Nb-Mo-Cr compound Nb2MoCr in P4/mmm by r2SCAN meta-GGA -> ε_2^inter(0.5 eV) 58, ε_2^inter(0.75 eV) 67, ε_2^inter(1 eV) 59, ε_2^inter(1.25 eV) 36, ε_2^inter(1.5 eV) 30, ε_2^inter(2 eV) 28
Hf-Ta-Al compound HfTa2Al2 in P4/mbm by r2SCAN meta-GGA -> ε_2^inter(3 eV) 16, ε_2^inter(5 eV) 9.6
La6Sb3P2Te in C2/m by r2SCAN+rVV10 -> ε_2^inter(0.5 eV) 0.75, ε_2^inter(0.75 eV) 0.43, ε_2^inter(1 eV) 1.1, ε_2^inter(1.25 eV) 3.7, ε_2^inter(1.5 eV) 7.7, ε_2^inter(2 eV) 7.7
Ca2Cu4InGa3 in P-4m2 by r2SCAN meta-GGA -> ε_2^inter(3 eV) 4.8, ε_2^inter(5 eV) 5.7
lanthanum yttrium antimonide LaYSb in I4/mmm by r2SCAN+rVV10 -> ε_2^inter(0.5 eV) 26, ε_2^inter(0.75 eV) 24, ε_2^inter(1 eV) 19, ε_2^inter(1.25 eV) 16, ε_2^inter(1.5 eV) 13, ε_2^inter(2 eV) 7.9
Ti6GeSb2 in P-62m by r2SCAN meta-GGA -> ε_2^inter(0.5 eV) 50, ε_2^inter(0.75 eV) 49, ε_2^inter(1 eV) 41, ε_2^inter(1.25 eV) 40, ε_2^inter(1.5 eV) 35, ε_2^inter(2 eV) 14
lanthanum yttrium silicide LaY2Si4 in Immm by r2SCAN meta-GGA -> ε_2^inter(0.5 eV) 48, ε_2^inter(0.75 eV) 30, ε_2^inter(1 eV) 24, ε_2^inter(1.25 eV) 27, ε_2^inter(1.5 eV) 27, ε_2^inter(2 eV) 16
Co-Ir compound CoIr in P-6m2 by r2SCAN meta-GGA -> ε_2^inter(0.5 eV) 33, ε_2^inter(0.75 eV) 29, ε_2^inter(1 eV) 33, ε_2^inter(1.25 eV) 41, ε_2^inter(1.5 eV) 52, ε_2^inter(2 eV) 40
Hf-Rh-Pd compound Hf4RhPd in Cmmm by r2SCAN meta-GGA -> ε_2^inter(0.5 eV) 49, ε_2^inter(0.75 eV) 42, ε_2^inter(1 eV) 27, ε_2^inter(1.25 eV) 25, ε_2^inter(1.5 eV) 27, ε_2^inter(2 eV) 26
TmNi2B2C in I4/mmm by r2SCAN meta-GGA -> ε_2^inter(0.5 eV) 12, ε_2^inter(0.75 eV) 16, ε_2^inter(1 eV) 23, ε_2^inter(1.25 eV) 20, ε_2^inter(1.5 eV) 19, ε_2^inter(2 eV) 18
Y-Mg-Rh compound Y3Mg4Rh4 in Immm by r2SCAN meta-GGA -> ε_2^inter(3 eV) 11, ε_2^inter(5 eV) 4.9
Hf-Ti-Ir compound HfTiIr in Imma by r2SCAN meta-GGA -> ε_2^inter(3 eV) 19, ε_2^inter(5 eV) 12